Simulation summary

Calculations on Cs2Sn2O3 (Pm-3m) with G0W0 with spin-orbit coupling yield a computed VBM–CBM gap of 3.33 eV. With r²SCAN, we obtain for TaLaSr$_2$O$_6$ (P2$_1$/c) (temperature: 300) a Wigner coherence term as a fraction of the total lattice thermal conductivity at 300 K (r2SCAN, Boltzmann transport) of 27 % and a four-phonon (4ph) share of scattering among the phonons responsible for heat transport at 300 K from the Peierls–Boltzmann equation in r2SCAN of 16 %. With HSE, we obtain for TiSnO4 (Cmmm) a computed VBM–CBM gap of 3.47 eV. Measurements on ZrTiO4 (orthorhombic, Pbcn) find a density of 5.15 g/cm³ (theoretical density from unit cell). Calculations on zirconium titanate (Pca2$_1$) with r²SCAN yield a density ρ of 5.15 g cm⁻³, an energy above the lowest-energy combination of other phases of 8 meV/atom and a cohesive energy per atom of 7.15 eV/atom.